Calculated properties

Formula, Space group, Theory, Result
monoclinic C18H38N4O7, C2, r²SCAN+rVV10, C11 16.7 GPa; C12 9.0 GPa; C13 8.5 GPa; C22 19.5 GPa; C23 11.7 GPa; C33 33.5 GPa
hexagonal Ir3NbY2, P63/mmc, r²SCAN, mean imaginary part of the interband dielectric function from 800 to 2500 nm 30